{"compound": "reconstructed amorphous SiO₂ with free OH after addition of HF at 0.7 per nm²", "system": "recoil ejection of SiF(OH) from the surface, SiF(OH) recoiling as a unit along the outward normal, bound to the surface by 2 Si–O bonds, its Si initially 1.39 Å below the uppermost atom, 1.45 nm² supercell at 0 K", "method": "DFT (r2SCAN)", "remark": "a learned potential made the glass", "mean d_Si-O to the surface prior to the kick [Å]": 1.62, "d_Si–O (intragroup, before kick) [Å]": 1.60, "d_Si–F (intragroup, before kick) [Å]": 1.58, "d_O–H (intragroup, before kick) [Å]": 0.97, "Σq_Bader of the group before the kick [e]": 1.61, "q(Si) of the kicked atom (Bader partitioning, before recoil) [e]": 3.24}